Calculated properties

C3Mg5Nb2O6Ti2 (P6_3/mmc) / r2SCAN / volume 10.0 Å³ per atom
beta-hafnium nitride bromide, (0001) slab / r2SCAN / surface energy 0.02 J/m²
germanium difluoride (Pnma) / r²SCAN+D4 / bulk modulus 18 GPa
LaGdO3 (Pnma) / r²SCAN+U ΔSCF, scaled to measurement / estimated energy of Ce³⁺'s lowest 4f-5d absorption 3.69 eV
scandium borate (C2/c) / r2SCAN / shear modulus 111 GPa / Young's modulus 280 GPa
Pt8PTe7 (Cm), (001) surface / the study of adsorption in HSE06 (starting from r²SCAN's structures) / adsorption energy of H by HSE06 -0.23 eV
BiCdIO2 (P4mm), (001) slab / r²SCAN+D4 / surface energy 0.47 J/m²
LaMgZnTaO6 (P42/n) / r2SCAN / volume 11.8 Å³ per atom